DFT results

## tetragonal GeS2 in I-42d
LDA results
calculated minimum direct band gap: 2.478 eV

## MgZn<sub>7</sub>S<sub>6</sub>Se<sub>2</sub> in P3m1, trigonal, biaxially strained by +1.5% in the (0001) plane
r2SCAN results
electron effective mass: 0.18 mₑ

## MgSnO<sub>2</sub> in P4/nmm, tetragonal
HSE06@PBE results
calculated minimum direct band gap: 2.364 eV

## Mg<sub>2</sub>ZnCd<sub>3</sub>SSe<sub>5</sub> in P3m1, trigonal
RPBE results
formation energy from the elements: -0.8 eV atom⁻¹

## B1 titanium carbide
PBEsol results
electronic density of states at the Fermi level N(E<sub>F</sub>): 0.153 states/eV per atom
average Fermi velocity: 5.573 10⁵ m/s

## zinc telluride, +2% equibiaxial strain in (001), other strain components zero
PBE results
average nearest-neighbour interatomic distance: 2.712 Å
minimum first-shell coordination distance d<sub>min</sub> of Zn: 2.712 Å
maximum distance from Zn to its first-shell neighbors: 2.712 Å

## palladium
PBE results
calculated energy gap: 0.0 eV
expt.: band gap 0 eV (a metal, no gap)

## NiAl2 in P-3m1, +0.5% biaxial strain in the (0001) plane
MS2 results
density of states within about 0.2 eV of the Fermi energy: 0.404 states/eV per atom
strain energy: 0.567 meV per atom
mean biaxial stress (tension positive): 1.223 GPa

## V<sub>2</sub>GeO<sub>4</sub>F<sub>2</sub> in Pnma, orthorhombic, biaxially strained by -1% in the (100) plane
PBEsol results
calculated energy gap: 0.0 eV

## ScGaAl<sub>2</sub>O<sub>6</sub> in R3, rhombohedral, R3 ordering, 50% unlike pairs
SevenNet-l3i5 (machine-learned potential) results
K<sub>0</sub>: 201 GPa

## NbCu in P6<sub>3</sub>/mmc, hexagonal
PBE results
K<sub>0</sub>: 150 GPa

## ordered In<sub>0.5</sub>Ga<sub>0.5</sub>N in P3m1, trigonal
PBE results
volume: 14 Å3/atom

## InGa<sub>4</sub>AlP<sub>6</sub> in P3m1, trigonal
PBE results
electron effective mass: 0.19 mₑ

## Zr2Se3S3, sheet, +1% biaxial strain in its plane
PBE results
remark: doubtful
IP: 5.2 eV

## MnFeCo in I4mm, +3.38% shear strain between [100] and [001]
PBE results
remark: doubtful
density of states within about 0.2 eV of the Fermi energy: 1.501 states/eV per atom
average Fermi velocity: 2.505 10⁵ m/s
spin polarization near E<sub>F</sub>: -28.01 %
maximum spin magnetic moment on a single atom: 1.878 Bohr magnetons
strain energy: 5.803 meV per atom
shearing stress: 5.077 GPa

## trigonal tellurium, biaxially strained by +2.4% in the (0001) plane
PBEsol results
remark: doubtful: the gap is so narrow that the bands may be crossed or inverted
calculated minimum direct band gap: 0.144 eV
expt.: unstrained Te (hexagonal, P3121): band gap 0.34 eV

## Sr3Zr2NbO9 in P-3m1, +1.5% uniaxial strain along [11-20]
PBEsol results
remark: doubtful
density of states within about 0.4 eV of the Fermi energy: 0.194 states/eV per atom

## Pb<sub>2</sub>ZrSnO<sub>6</sub> in Pmm2, orthorhombic
HSE06 results
calculated energy gap: 3.4 eV

## silica in Cc, monoclinic, +1.2% shear, axes [100] and [010]
PBEsol results
strain energy: 0.112 meV per atom
shearing stress: 0.194 GPa

## 2H-SiC in P63mc
HSE06 results
calculated minimum direct band gap: 5.070 eV
expt.: SiC (3C, F-43m): smallest direct gap 6.0 eV (298 K)

## BaGd in Pm-3m, cubic, biaxially strained by -1% in the (001) plane
r2SCAN results
average Fermi velocity: 3.919 10⁵ m/s
maximum spin magnetic moment on a single atom: 7.052 Bohr magnetons

## titanium orthosilicate in P6<sub>3</sub>mc, hexagonal
LDA+U results
remark: doubtful: the cell's symmetry or starting geometry may have kept it from a lower structure
volume: 21 Å3/atom

## ordered CeCl1.5Br1.5 in Pm, -2.4% [010] uniaxial strain
PBE results
unit cell dimension a: 7.795 Å
b-axis lattice constant: 4.208 Å
c-axis length: 8.102 Å
density ρ: 4.447 g/cm³
average nearest-neighbour interatomic distance: 2.936 Å
minimum first-shell coordination distance d<sub>min</sub> of Cl: 2.867 Å

## VWN<sub>2</sub> in Amm2, orthorhombic, +1.5% axial strain in the [001] direction
PET-MAD-S 1.6 (machine-learned potential) results
volume: 9 Å3/atom